{"formula": "Pd5Au2Cu", "sg": "I4/mmm", "xc": "DFT-PBEsol", "elastic constant C44 [GPa]": 78.60, "Poisson's ratio (Hill average)": 0.368, "longitudinal speed of sound in a polycrystal [km/s]": 4.389, "transverse speed of sound in a polycrystal [km/s]": 2.008, "elastic Debye temperature [K]": 274.4}
{"formula": "Cd3HgS2Te2", "sg": "P3m1", "xc": "DFT (r2SCAN)", "volume [Å³ per atom]": 30}
{"formula": "InGa2PAs2", "sg": "Cm", "xc": "hybrid DFT (HSE06)", "remark": "doubtful: it includes the strain energy of another functional's geometry", "formation energy [eV per atom]": -0.4}
{"formula": "LiSr2NS", "sg": "P4/mmm", "xc": "DFT (r2SCAN)", "volume [Å³ per atom]": 21}
{"formula": "MgGeN2", "sg": "P63/mmc", "xc": "PET-OMat-S (machine-learned potential)", "lowest optical phonon at the zone centre (negative if imaginary) [cm⁻¹]": -155.1}
{"formula": "LaBiO2Cl2", "sg": "P4mm", "xc": "hybrid DFT (HSE06)", "formation energy [eV per atom]": -2.3}
{"formula": "KNaNb2O6 (potassium sodium niobium oxide)", "sg": "R3m", "xc": "SevenNet-l3i5 (machine-learned potential)", "volume [Å³ per atom]": 13}
{"formula": "Hf2ZrGeO8", "sg": "I-4", "xc": "MACE-MPA-0 (machine-learned potential)", "lowest optical phonon at the zone centre (negative if imaginary) [cm⁻¹]": 97.39}
{"formula": "La2BiO2 (lanthanum bismuth oxide)", "sg": "I4/mmm", "case": "(001) biaxial strain, ε = -0.8%", "xc": "SevenNet-l3i5 (machine-learned potential)", "remark": "without LO-TO splitting", "highest zone-center phonon [cm⁻¹]": 415}
{"formula": "RbCO3", "sg": "R-3c", "case": "(11-20)-plane biaxial strain: -3.6%, cell clamped out of plane", "xc": "DFT-PBEsol", "energy relative to the unstrained cell [meV/atom]": 5.736, "mean in-plane stress, positive in tension [GPa]": -1.435}
{"formula": "Nb3TiC2Ge2", "sg": "P3m1", "xc": "r2SCAN+SOC", "density of states within about 0.2 eV of the Fermi level [states/eV per atom]": 0.464}
{"formula": "Zr2S", "sg": "P63/mmc", "case": "+1.5% uniaxial strain along [0001]", "xc": "GFN1-xTB (tight binding)", "remark": "without LO-TO splitting", "highest zone-center phonon [cm⁻¹]": 149}
{"formula": "Mn3SnAs", "sg": "P-4m2", "xc": "DFT (r2SCAN)", "remark": "doubtful: the cell is unstable against strain in DFT", "elastic constant C44 [GPa]": 1.23, "Poisson's ratio (Hill average)": 0.445}
{"formula": "HgZn2Te3 (mercury zinc telluride)", "sg": "P3m1", "xc": "RS-DDH", "calculated smallest direct gap [eV]": 0.917}
{"formula": "K-Na-Bi compound K2NaBi", "sg": "F-43m", "xc": "MS2", "calculated smallest direct gap [eV]": 0.293}
{"formula": "Ti-Zn-Ga compound TiZnGa", "sg": "P-6m2", "xc": "SevenNet-l3i5 (machine-learned potential)", "bulk modulus [GPa]": 119}
{"formula": "MgCu2SnSe3Te", "sg": "Cm", "xc": "rVV10", "calculated band gap [eV]": 0.0}
{"formula": "MgZnCd2Te4 (magnesium zinc cadmium telluride)", "sg": "Pm", "xc": "DFT-PBEsol", "bulk modulus [GPa]": 42}
{"formula": "PbGeO4", "sg": "P-421m", "xc": "PET-OMAD-S (machine-learned potential)", "shear modulus (Hill average) [GPa]": 71.55, "Young's modulus (Hill average) [GPa]": 187.3, "elastic constant C11 [GPa]": 187.6, "elastic constant C12 [GPa]": 126.8, "elastic constant C13 [GPa]": 136.4, "elastic constant C33 [GPa]": 368.4}
{"formula": "matlockite-type BaFCl", "xc": "DFT-PBEsol", "lowest optical phonon at the zone centre (negative if imaginary) [cm⁻¹]": 80.25, "mean electronic relative permittivity": 3.068, "long-wavelength refractive index (mean over directions)": 1.752, "birefringence (extraordinary less ordinary index)": -0.012, "observed": "refractive index = 1.64 (tetragonal, single value)"}
{"formula": "Ti2VCN2", "sg": "I4/mmm", "xc": "PET-OMAD-S (machine-learned potential)", "volume [Å³ per atom]": 9}
{"formula": "Ba4CaTe5 (barium calcium telluride)", "sg": "I4/mmm", "case": "(110) biaxial strain, ε = +2.4%", "xc": "PBE0", "volume [Å³ per atom]": 43}
{"formula": "AgCdAsS4", "sg": "I-4", "xc": "MACE-MPA-0 (machine-learned potential)", "volume [Å³ per atom]": 24}
{"formula": "Y2GaGe (yttrium gallium germanide)", "sg": "Amm2", "xc": "PET-MAD-S 1.6 (machine-learned potential)", "shear modulus (Hill average) [GPa]": 47.46, "Young's modulus (Hill average) [GPa]": 115.3, "Poisson's ratio (Hill average)": 0.214, "longitudinal speed of sound in a polycrystal [km/s]": 4.790, "transverse speed of sound in a polycrystal [km/s]": 2.888, "elastic Debye temperature [K]": 332.6}